Within transition-state theory on HSE06-D3(BJ)//r2SCAN+rVV10, the reaction [C4H10N]H* + RuO4 → [C4H10N]ORuO2(OH)* at a full inhibitor layer of butylamine (bound by BuNH2 → C4H11N*; 1.7 per nm²), less one molecule per cell, on amorphous Si3N4 with 4.3 NH2 and 4.3 NH per nm² (1.16 nm² cell, gas at 10 Pa) (remark: not checked against measurements; a higher saddle may lie on the way; a lower path may exist; an unconfirmed saddle; its edge-sharing tetrahedra may be unusually reactive; one patch of a glass that a learned potential made; the adsorbed precursor is ionized, so this holds only at about one per cell; the slab has a lower form; with estimated vibrations) is found to have a log10(r<sub>net</sub> / s⁻¹) per site at 150 °C, competing reactions neglected of -0.5, a log10(r<sub>net</sub> / s⁻¹) per site at 250 °C, competing reactions neglected of -0.4 and a log10(r<sub>net</sub> / s⁻¹) per site at 350 °C, competing reactions neglected of -0.4.
Within transition-state theory on HSE06-D3(BJ)//r2SCAN+rVV10, the reaction SiMe3(NMe2) → SiMe3* + NMe2* (opening one of the surface's Si-O bonds; SiMe3(NMe2) = (dimethylamino)trimethylsilane) on dried amorphous SiO<sub>2</sub> surface exposing strained Si sites (free OH density 1.4 nm⁻²) (1.45 nm² slab cell, gas phase at 10 Pa) (remark: r2SCAN+rVV10 missed its lab check on sticking probabilities; a lower path may exist; an unconfirmed saddle; one patch of a glass that a learned potential made; the slab has a lower form; with estimated vibrations) is found to have a log10(r<sub>net</sub> / s⁻¹) per site at 150 °C, competing reactions neglected of 3.9, a log10(r<sub>net</sub> / s⁻¹) per site at 250 °C, competing reactions neglected of 4.3, a log10(r<sub>net</sub> / s⁻¹) per site at 350 °C, competing reactions neglected of 4.3 and a log10(r<sub>net</sub> / s⁻¹) per site at 450 °C, competing reactions neglected of 4.1.
Within transition-state theory on rev-vdW-DF2//r2SCAN+rVV10, the reaction Hf(NMe2)4 → C8H23HfN4* + H* (by C-H scission; Hf(NMe2)4 = tetrakis(dimethylamido)hafnium) at a full inhibitor layer of benzotriazole (bound by benzotriazole → C6H5N3*; 2.0 per nm²) on bare W(110) slab (1.48 nm² slab cell, gas phase at 10 Pa) (remark: not checked against measurements; assumes that the H is carried off; with estimated vibrations) is found to have a log10(r<sub>net</sub> / s⁻¹) per site at 150 °C, competing reactions neglected of -4.4, a log10(r<sub>net</sub> / s⁻¹) per site at 250 °C, competing reactions neglected of -4.9 and a log10(r<sub>net</sub> / s⁻¹) per site at 350 °C, competing reactions neglected of -5.1.
Within transition-state theory on r2SCAN+rVV10, the reaction [C2F3O2]* + MoO2Cl2 → Cl* + [C2F3O2]MoO2Cl* at a full inhibitor layer of CF3COOH (bound by CF3COOH + OH* → C2O2F3* + H2O; 3.6 per nm²) on amorphous Al<sub>2</sub>O<sub>3</sub> film surface with an areal OH density of 7.2/nm² (1.11 nm² slab cell, gas phase at 10 Pa) (remark: not checked against measurements; a chelated product may be lower; one patch of a glass that a learned potential made; other bonds change too; the product can fall back, so it assumes a further step that takes 1 s; the slab has a lower form; with estimated vibrations) is found to have a log10(r<sub>net</sub> / s⁻¹) per site at 250 °C, competing reactions neglected of -16.4, a log10(r<sub>net</sub> / s⁻¹) per site at 400 °C, competing reactions neglected of -15.8 and a log10(r<sub>net</sub> / s⁻¹) per site at 550 °C, competing reactions neglected of -15.4.
Within transition-state theory on rev-vdW-DF2//r2SCAN+rVV10, the reaction Hf(NMe2)4 → Hf(NMe2)3* + NMe2* (Hf(NMe2)4 = tetrakis(dimethylamido)hafnium) at a full inhibitor layer of CF3COOH (bound by CF3COOH → C2O2F3* + ½ H2; 6.3 per nm²), less one molecule per cell, on bare Ru(0001) (1.57 nm² cell, gas at 10 Pa) (remark: not checked against measurements; the adsorbed precursor is ionized, so this holds only at about one per cell; the inhibitors move aside, over an unknown barrier; with estimated vibrations) is found to have a log10(r<sub>net</sub> / s⁻¹) per site at 150 °C, competing reactions neglected of -23.8, a log10(r<sub>net</sub> / s⁻¹) per site at 250 °C, competing reactions neglected of -20.6 and a log10(r<sub>net</sub> / s⁻¹) per site at 350 °C, competing reactions neglected of -18.3.
Within transition-state theory on rev-vdW-DF2//r2SCAN+rVV10, the reaction C6H9* + H2O → hexyne + OH* at a full inhibitor layer of 3-hexyne (bound by hexyne → C6H9* + ½ H2; 3.3 per nm²) on bare Mo(110) slab (1.54 nm² slab cell, gas phase at 10 Pa) (remark: r2SCAN+rVV10 missed its lab check on layers' densities and losses; the loss may only thin the layer) is found to have a log10(r<sub>net</sub> / s⁻¹) per site at 150 °C, competing reactions neglected of -5.4, a log10(r<sub>net</sub> / s⁻¹) per site at 250 °C, competing reactions neglected of -2.8, a log10(r<sub>net</sub> / s⁻¹) per site at 350 °C, competing reactions neglected of -1.1 and a log10(r<sub>net</sub> / s⁻¹) per site at 450 °C, competing reactions neglected of 0.0.
The reaction C2H3O2* + H* → AcOH at a full inhibitor layer of acetic acid (bound by AcOH + OH* → C2H3O2* + H2O; 3.4 per nm²) on amorphous WO<sub>3</sub> surface bearing 4.1 OH groups per square nanometer, a model of the native oxide on W metal (1.46 nm² supercell) was studied in transition-state theory on rev-vdW-DF2//r2SCAN+rVV10 (remark: r2SCAN+rVV10 missed its lab check on layers' densities and losses; a higher saddle may lie on the way; one patch of a glass that a learned potential made; the loss may only thin the layer), where its log10(r<sub>net</sub> / s⁻¹) per site at 150 °C, competing reactions neglected equals 2.8, its log10(r<sub>net</sub> / s⁻¹) per site at 250 °C, competing reactions neglected equals 5.4, its log10(r<sub>net</sub> / s⁻¹) per site at 350 °C, competing reactions neglected equals 6.7 and its log10(r<sub>net</sub> / s⁻¹) per site at 450 °C, competing reactions neglected equals 7.5.
Within transition-state theory on HSE06-D3(BJ)//r2SCAN+rVV10, the reaction O-H* + Hf(MeCp)2Me(OMe) → O-Hf(MeCp)2(OMe)* + CH4 (Hf(MeCp)2Me(OMe) = methoxo(methyl)bis(methylcyclopentadienyl)hafnium) on monoclinic ZrO<sub>2</sub>(-111), hydroxylated (4.5 bridging OH per nm²) (1.33 nm² slab cell, gas phase at 10 Pa) (remark: r2SCAN+rVV10 missed its lab check on sticking probabilities; includes a rearrangement of the surface; other bonds change too; with estimated vibrations) is found to have a log10(r<sub>net</sub> / s⁻¹) per site at 150 °C, competing reactions neglected of 4.1, a log10(r<sub>net</sub> / s⁻¹) per site at 250 °C, competing reactions neglected of 4.1, a log10(r<sub>net</sub> / s⁻¹) per site at 350 °C, competing reactions neglected of 4.0 and a log10(r<sub>net</sub> / s⁻¹) per site at 450 °C, competing reactions neglected of 3.8.
The reaction [C2F3O2]* + MoO2Cl2 → Cl* + [C2F3O2]MoO2Cl* at a full inhibitor layer of CF3COOH (bound by CF3COOH → C2O2F3* + ½ H2; 5.6 per nm²), less one molecule per cell, on bare TiN(100) (1.78 nm² cell, gas at 10 Pa) was studied in transition-state theory on optB88-vdW//r2SCAN+rVV10 (remark: not checked against measurements; an unconfirmed saddle; the product can fall back, so it assumes a further step that takes 1 s; with estimated vibrations), where its log10(r<sub>net</sub> / s⁻¹) per site at 250 °C, competing reactions neglected equals -22.6, its log10(r<sub>net</sub> / s⁻¹) per site at 400 °C, competing reactions neglected equals -20.2 and its log10(r<sub>net</sub> / s⁻¹) per site at 550 °C, competing reactions neglected equals -19.3.
The reaction O-H* + Ru(EtCp)(NC4H4) → O-Ru(EtCp)* + pyrrole (Ru(EtCp)(NC4H4) = (ethylcyclopentadienyl)(pyrrolyl)ruthenium) on Cu2O(100) with 5.6 bridging OH per nm² (a model of copper's native oxide) (1.43 nm² cell, gas at 10 Pa) was studied in transition-state theory on HSE06-D3(BJ)//r2SCAN+rVV10 (remark: r2SCAN+rVV10 missed its lab check on sticking probabilities; a higher saddle may lie on the way), where its log10(r<sub>net</sub> / s⁻¹) per site at 150 °C, competing reactions neglected equals -6.4, its log10(r<sub>net</sub> / s⁻¹) per site at 250 °C, competing reactions neglected equals -5.1, its log10(r<sub>net</sub> / s⁻¹) per site at 350 °C, competing reactions neglected equals -4.5 and its log10(r<sub>net</sub> / s⁻¹) per site at 450 °C, competing reactions neglected equals -4.0.
The reaction FC6H4NH2 → FC6H4NH2* (which only swaps a proton with the surface) on amorphous HfO<sub>2</sub> film surface with an areal OH density of 6.7/nm² (1.19 nm² slab cell, gas phase at 10 Pa) was studied in transition-state theory on optB88-vdW//r2SCAN+rVV10 (remark: r2SCAN+rVV10 missed its lab check on sticking probabilities; a lower path may exist; one patch of a glass that a learned potential made; other bonds change too; the product can fall back, so it assumes a further step that takes 1 s; the saddle may be that of another motion; the step only swaps a proton, and leaves the molecule whole), where its log10(r<sub>net</sub> / s⁻¹) per site at 150 °C, competing reactions neglected equals -0.7, its log10(r<sub>net</sub> / s⁻¹) per site at 250 °C, competing reactions neglected equals -1.5, its log10(r<sub>net</sub> / s⁻¹) per site at 350 °C, competing reactions neglected equals -3.5 and its log10(r<sub>net</sub> / s⁻¹) per site at 450 °C, competing reactions neglected equals -4.9.